* hafnium(IV) oxide [Pca2₁, no. 29], N-Sr pair (N_O–Sr_Hf), net charge +1, oxygen site of coordination number 3, defect symmetry C1: RPBE at r2SCAN's lattice (remark: the structure may be metastable in r2SCAN) mean distance from N to 2 O neighbours (for the defect's N) 1.480 Å